YPd2Sn2 (I4/mmm)
functional: r2SCAN
field gradient Vzz (Sn): 8.56 ×10²¹ V/m²
field gradient's asymmetry (Sn): 0.00

tetragonal PrVO4 (I4_1/amd)
functional: r2SCAN
field gradient Vzz (V): -4.15 ×10²¹ V/m²
field gradient's asymmetry (V): 0.00
quadrupole coupling size (V): 5.22 MHz
highest NQR line (V): 1.12 MHz
field gradient Vzz (O): 1.98 ×10²¹ V/m²
field gradient's asymmetry (O): 0.54